First-principles data

Q: What does DFT (LDA) give for Ti2AlN in P63/mmc (+1% biaxial strain in the (10-10) plane)?
A: The computed E_gap is 0.00 eV.
When unstrained Ti2AlN (MAX phase, P63/mmc) is measured, the band gap is 0 eV (a metal, no gap).

Task: estimate the DFT (LDA) result for Y2GaN3 in P3m1, #156 (remark: doubtful: it includes the strain energy of another functional's geometry).
Answer: E_form -1.28 eV/atom

Task: estimate the SCAN result for ordered In0.75Ga0.25N in P63mc, #186.
Answer: computed E_gap 0.37 eV

Task: estimate the DFT (PBEsol) result for AlSc2YN4 in I4/mmm, #139 (remark: doubtful: the gap is so narrow that the bands may be inverted).
Answer: m_e* 0.22 m_e

Q: What does DFT (PBEsol) give for Cr2SeTe in Amm2 (-1.5% biaxial strain in the (100) plane)?
A: The computed E_gap is 0.00 eV.

Q: What does DFT (PBE) give for NiPd in P-6m2?
A: The E_form is 0.09 eV/atom.

Q: What does DFT (PBEsol) give for MoZrN2 in R-3m, #166?
A: The lattice parameter a is 3.164 Å, the lattice constant c is 14.91 Å, the ρ is 8.292 g/cm3, the average nearest-neighbor distance ⟨d_NN⟩ is 2.203 Å, the shortest Mo–neighbor distance in the first coordination shell is 2.196 Å and the longest Mo–neighbour distance in the first coordination sphere is 2.196 Å.

Task: estimate the DFT (PBE) result for PbTiSr2O6 in Amm2, #38 (at 9 GPa).
Answer: lattice parameter a 7.995 Å, lattice constant b 5.768 Å, lattice constant c 5.787 Å, ρ 6.550 g/cm3, average nearest-neighbor distance ⟨d_NN⟩ 2.066 Å and shortest Sr–neighbor distance in the first coordination shell 2.610 Å

Q: What does DFT (PBEsol) give for a 2D slab of SnCuO2 (+0.8% biaxial strain in its plane)?
A: The lowest optical-branch frequency at the BZ center (negative for an imaginary mode) is 151.2 cm-1.

Task: estimate the DFT (PBE) result for WTiC2 in P4/mmm, #123.
Answer: elastic modulus C13 113.7 GPa, elastic modulus C33 750.9 GPa, elastic modulus C44 184.2 GPa, isotropic Poisson ratio (VRH) 0.220, aggregate compressional wave velocity V_P 7.665 km s⁻¹ and shear sound speed (polycrystalline) 4.595 km s⁻¹

Task: estimate the DFT (PBE) result for MnFeNiO4 in Imma (remark: doubtful: the average over energy may be far from the value at the Fermi level itself, and can even change the other way).
Answer: near-E_F spin polarization 79.92 %

Q: What does DFT (PBE) give for WTiLi2O6 in R3, #146 (at 6 GPa)?
A: The average volume per atom is 10.2 Å³/atom.

Task: estimate the rev-vdW-DF2 result for Ge2BiSb3Te8 in R3m (-0.75% biaxial strain in the (0001) plane).
Answer: out-of-plane strain ε_⊥ for the (0001) orientation 0.805 %

Task: estimate the SevenNet-l3i5 (machine-learned potential) result for Ni2CoB3 in Amm2, #38 (+3% biaxial strain in the (001) plane, other dimensions held).
Answer: strain-induced change in total energy 22.53 meV/atom and average in-plane stress (σ_xx + σ_yy)/2 (tensile > 0) 14.08 GPa

Task: estimate the DFT (PBE) result for ZnCu2Ga in P4/mmm, #123 (on the lattice of NiCu2Zn) (remark: without LO-TO splitting).
Answer: maximum zone-center phonon frequency (no LO-TO splitting) 263 cm-1

Task: estimate the DFT (PBE) result for HfNbN2 in P-6m2.
Answer: density of states within about 0.2 eV of the Fermi energy 0.350 states/eV per atom and average v_F 4.511 10⁵ m/s

Task: estimate the DFT (PBE) result for NiCoMo in I4mm, #107.
Answer: ρ 9.538 g/cm3, average nearest-neighbor distance ⟨d_NN⟩ 2.531 Å, lattice parameter a 2.627 Å, lattice constant c 10.77 Å and average of the 12 shortest interatomic distances from the Mo site 2.629 Å

Task: estimate the DFT (PBEsol) result for lithium nitrate (LiNO3) in R-3c, #167 (+0.75% uniaxial strain along [11-20]).
Answer: average volume per atom 9.5 Å³/atom

Task: estimate the DFT (PBE) result for 6H-carborundum (+0.5% uniaxial strain along [11-20]).
Answer: lattice parameter a 3.096 Å, lattice constant c 15.18 Å, ρ 3.160 g/cm3, average nearest-neighbor distance ⟨d_NN⟩ 1.895 Å, shortest Si–neighbor distance in the first coordination shell 1.895 Å and longest Si–neighbour distance in the first coordination sphere 1.904 Å
Experiment gives unstrained SiC (6H, P63mc) a = 3.07 Å (300 K) and a density of 3.22 g/cm³ (ceramic, 298 K, hot-pressed SiC-N grade, minor sintering additives, about 0.6 wt% O).

Q: What does vdW-DF-C09 give for ZrSeTe in P3m1, #156?
A: The density of states within about 0.2 eV of the Fermi energy is 0.246 states/eV per atom and the average v_F is 4.171 10⁵ m/s.

Q: What does HSE03 give for Cd4PTe2Br in Pmm2, #25?
A: The computed E_g^dir is 0.882 eV.

Q: What does DFT (PBE) give for Y3C2I in P-3m1, #164?
A: The average volume per atom is 21.0 Å³/atom.

Task: estimate the DFT (PBE) result for ordered W0.75Mo0.25 in C2/m, #12 (R-3m order).
Answer: computed E_gap 0.00 eV

Task: estimate the optB86b-vdW result for In3ScO6 in Cm, #8.
Answer: computed E_gap 1.85 eV